Computed values

WC gives In₂CS(112̄0) in R3m (9.6 Å film) an ionization potential of 4.68 eV. HSE predicts that Cu₄OS(110) in P4̄3m (9.6 Å film) (remark: doubtful: the step to a band edge, which was taken from another method's bands, may not hold here) has an ionization potential of 6.08 eV.